{"formula": "VSTe", "sg": "P3m1", "xc": "HSE12s", "calculated bandgap energy [eV]": 0.00}
{"formula": "Ti4GeC2S", "sg": "P-6m2", "xc": "DFT-PBEsol", "remark": "doubtful", "c-axis electron-phonon resistivity at 300 K [μΩ-cm]": 33.77}
{"formula": "Nb2MoZn", "sg": "P4/mmm", "xc": "PBEsol+SOC", "N(E) within ~0.2 eV of EF [states/eV per atom]": 0.514}
{"formula": "BeCdS₄Zn₂", "sg": "R3m", "xc": "DFT-PBEsol", "remark": "doubtful", "direction-averaged lattice contribution to the thermal conductivity at 300 K [W/(m·K)]": 7.538, "lattice thermal conductivity in the c direction at 300 K [W/(m·K)]": 4.646, "κl,avg (300 K, no isotope scattering) [W/(m·K)]": 7.901}
{"formula": "HfP₄Sr₂Zr", "sg": "P2/m", "xc": "DFT-PBEsol", "average volume per atom [Å³/atom]": 22.0}
{"formula": "S₂Se₄Sn₃", "sg": "P3̄m1", "case": "(0001)-plane biaxial strain: +3%", "xc": "DFT (LDA)", "remark": "doubtful: it relaxed to a cell whose proportions differ from the given one's by over 8%", "energy relative to the unstrained structure [meV per atom]": 14.70, "mean in-plane normal stress in the tension-positive convention [GPa]": 3.087}
{"formula": "CrSeTe", "sg": "P3m1", "xc": "hybrid DFT (HSE06)", "magnetic moment [μ_B/atom]": 0.86}
{"formula": "HgZn5S4Te2", "sg": "R3", "case": "+3% shear strain between [11-20] and [0001]", "xc": "DFT-PBEsol", "remark": "without LO-TO splitting", "maximum zone-center phonon frequency (no LO-TO splitting) [1/cm]": 317}
{"formula": "Ga₂S₃", "sg": "C2/m", "xc": "HSE06+D3(BJ)", "lowest optical phonon frequency at Γ (imaginary shown as negative) [1/cm]": 21.35}
{"formula": "Al₄Ru₅Ta", "sg": "P4/mmm", "xc": "AM05", "N(E) within ~0.2 eV of EF [states/eV per atom]": 0.584}
{"formula": "Hg₃Se₄Zn", "sg": "R3m", "xc": "PET-OMat-S (machine-learned potential)", "E_form [eV/atom]": -0.30}
{"formula": "BaAuCd3", "sg": "I4mm", "xc": "PET-OMat-S (machine-learned potential)", "average volume per atom [Å³/atom]": 28.0}
{"formula": "AgHg₂InSe₄", "sg": "I4̄2m", "xc": "SOGGA", "average volume per atom [Å³/atom]": 27.8}
{"formula": "MoNi", "sg": "Pmma", "xc": "optB88-vdW", "E_form [eV/atom]": -0.04}
{"formula": "AlFe₂MoN", "sg": "P4/mmm", "xc": "DFT (r2SCAN)", "crystal density [g cm⁻³]": 6.974, "avg. NN distance rNN [Å]": 2.089, "lattice parameter a [Å]": 3.807, "lattice parameter c [Å]": 4.084, "mean Al-site bond distance (CN = 12) [Å]": 2.759}
{"formula": "AgInSTe", "sg": "I2₁2₁2₁", "xc": "DFT-PBEsol", "bulk modulus B0 [GPa]": 50}
{"formula": "YMgB4", "sg": "P6/mmm", "case": "2 + 2 superlattice", "xc": "DFT-PBEsol", "average volume per atom [Å³/atom]": 10.6}
{"formula": "Co2AlSi", "sg": "Immm", "xc": "hybrid DFT (HSE06)", "calculated bandgap energy [eV]": 0.00}
{"formula": "Se₃Te₄Zn₇", "sg": "R3m", "xc": "PET-MAD-S 1.6 (machine-learned potential)", "average volume per atom [Å³/atom]": 26.0}
{"formula": "YZn₂Zr", "sg": "P4/mmm", "xc": "DFT (r2SCAN)", "crystal density [g cm⁻³]": 6.357, "avg. NN distance rNN [Å]": 2.932, "lattice parameter a [Å]": 3.426, "lattice parameter c [Å]": 6.920, "mean Y-site bond distance (CN = 8) [Å]": 3.075}
{"formula": "BeZn3O4", "sg": "I-42m", "xc": "DFT (r2SCAN)", "average volume per atom [Å³/atom]": 10.3}
{"formula": "F₂K₃N₄Na", "sg": "Cm", "xc": "DFT-PBEsol", "N(E) within ~0.2 eV of EF [states/eV per atom]": 0.440, "G_VRH [GPa]": 14.98, "modulus of elasticity (Hill average) [GPa]": 38.15, "Poisson's ratio (Voigt–Reuss–Hill average)": 0.273, "vL (polycrystal) [km s⁻¹]": 4.533, "S-wave velocity of the polycrystalline material [km s⁻¹]": 2.532}
{"formula": "AsBa₂F₂SbZn₂", "sg": "P4mm", "case": "under uniaxial strain of -1% in the [100] direction", "xc": "PET-MAD-S 1.6 (machine-learned potential)", "lowest optical phonon frequency at Γ (imaginary shown as negative) [1/cm]": 64.00}
{"formula": "La₂Ni₂Zn", "sg": "Immm", "xc": "DFT (LDA)", "N(E) within ~0.2 eV of EF [states/eV per atom]": 0.843}